Calculated properties

Task: estimate the rev-vdW-DF2 result for Rh_Ni in NiSi(111) (Ni/Si-terminated, site depth 1.7 Å) (lattice constants ordered b < a < c).
Answer: vertical position of Rh above the clean surface's outermost atoms -1.55 Å, off-centre displacement of the rhodium atom 0.14 Å, minimum Rh–Si interatomic distance 2.34 Å, minimum Rh–Ni interatomic distance 2.70 Å, Rh Bader charge -1.10 e and largest atomic displacement in the host lattice 0.25 Å

Task: estimate the rev-vdW-DF2 result for Ir(111) with one top-layer Ir atom replaced by Rh.
Answer: vertical position of Rh above the clean surface's outermost atoms 0.02 Å, off-centre displacement of the rhodium atom 0.02 Å, minimum Rh–Ir interatomic distance 2.70 Å, Rh Bader charge 0.06 e and largest atomic displacement in the host lattice 0.02 Å